Calculated properties

Compound	Space group	Case	Theory	Result	lab value
Sr₃ZrHfTiO₉	Amm2	+1.5% biaxial strain in the (100) plane	DFT-r2SCAN	lattice parameter along the a axis 4.030 Å; lattice parameter b 5.819 Å; lattice parameter c 17.51 Å; theoretical density 5.861 g/cc; mean nearest-neighbor separation 2.141 Å; minimum distance from Ti to its nearest neighbors 1.957 Å	-
ordered Al₀.₂₅In₀.₂₅Ga₀.₅Sb	Pm	-	DFT-PBE	lattice parameter along the a axis 6.314 Å; lattice parameter b 4.469 Å; angle between the a and c axes of the conventional cell 90.03 degrees	-
intermetallic AuZn₃	Pm-3m	-	DFT-PBEsol	lattice parameter along the a axis 3.880 Å; theoretical density 11.18 g/cc; mean nearest-neighbor separation 2.744 Å	-
ordered Si₀.₅Ge₀.₃₇₅Sn₀.₁₂₅	Pm	-1% biaxial strain in the (001) plane	DFT-PBEsol	lattice parameter along the a axis 6.501 Å; lattice parameter b 3.940 Å; lattice parameter c 6.930 Å; theoretical density 4.199 g/cc; mean nearest-neighbor separation 2.386 Å; minimum distance from Sn to its nearest neighbors 2.519 Å	-
Ta2O5	Pbam	-	DFT-PBEsol	lattice parameter along the a axis 5.703 Å; lattice parameter b 11.96 Å; lattice parameter c 3.572 Å; theoretical density 6.022 g/cc; mean nearest-neighbor separation 1.864 Å; minimum distance from O to its nearest neighbors 1.821 Å	Ta2O5 (phase not stated): density = 8.2 g/cm³ (given as specific gravity)
rubidium yttrium cadmium nitride (RbYCdN₂)	P222	-	DFT-PBEsol	lattice parameter along the a axis 5.895 Å; lattice parameter b 6.120 Å; lattice parameter c 6.681 Å; theoretical density 4.338 g/cc; mean nearest-neighbor separation 2.473 Å; minimum distance from Cd to its nearest neighbors 2.370 Å	-
intermetallic AgAuCuSn	P3m1	-3% biaxial strain in the (0001) plane	DFT-r2SCAN	lattice parameter along the a axis 4.095 Å; lattice parameter c 5.303 Å; theoretical density 10.50 g/cc; mean nearest-neighbor separation 2.615 Å; minimum distance from Ag to its nearest neighbors 2.609 Å; distance from silver to the furthest atom in its first coordination sphere 2.808 Å	-
ordered Sr₀.₅Ca₀.₅TiO₃	I-42m	+0.5% uniaxial strain along [110]	DFT-r2SCAN	lattice parameter along the a axis 5.454 Å; lattice parameter c 7.832 Å; theoretical density 4.554 g/cc; mean nearest-neighbor separation 2.067 Å; minimum distance from Ca to its nearest neighbors 2.463 Å; distance from calcium to the furthest atom in its first coordination sphere 2.727 Å	-
intermetallic MnAu₂	I4/mmm	at 10 GPa	DFT-PBE	lattice parameter along the a axis 3.315 Å; lattice parameter c 8.631 Å; theoretical density 15.72 g/cc; mean nearest-neighbor separation 2.722 Å; minimum distance from Mn to its nearest neighbors 2.722 Å; distance from manganese to the furthest atom in its first coordination sphere 2.931 Å	MnAu2 (body-centred tetragonal, I4/mmm) at ambient pressure: a = 3.363 Å (powder, Debye-Scherrer X-ray diffraction), density = 15.33 g/cm³ (powder, Debye-Scherrer X-ray diffraction)
MgGeN₂	P3m1	-0.5% biaxial strain in the (0001) plane	DFT-PBE	lattice parameter along the a axis 3.228 Å; lattice parameter c 5.421 Å; theoretical density 4.242 g/cc; mean nearest-neighbor separation 1.889 Å; minimum distance from N to its nearest neighbors 1.773 Å; distance from nitrogen to the furthest atom in its first coordination sphere 2.168 Å	unstrained MgGeN2 (Pna21): density = 4.41 g/cm³ (X-ray density, X-ray powder diffraction)
lanthanum yttrium aluminum oxide (LaYAl₂O₆)	I-42m	-	DFT-PBEsol	lattice parameter along the a axis 5.258 Å; lattice parameter c 7.538 Å; theoretical density 6.021 g/cc; mean nearest-neighbor separation 1.993 Å; minimum distance from Y to its nearest neighbors 2.328 Å; distance from yttrium to the furthest atom in its first coordination sphere 2.629 Å	-
titanium tin tantalum sulfide (TiSnTaS₆)	P3m1	-	r2SCAN+D3(BJ)	lattice parameter along the a axis 3.481 Å; lattice parameter c 17.53 Å; theoretical density 4.871 g/cc; mean nearest-neighbor separation 2.481 Å; minimum distance from S to its nearest neighbors 2.435 Å; distance from sulfur to the furthest atom in its first coordination sphere 2.524 Å	-